Calculated properties

According to r2SCAN+D3(BJ)-ATM, the (110) surface of BaIrIn2 [Cmcm] (8.2 Å film) has a surface energy of 1.06 J/m^2. At the DFT-r2SCAN level, a (010)-oriented surface of WPt₃Ni [#15] (13.7 Å film) shows a surface energy of 2.38 J/m^2.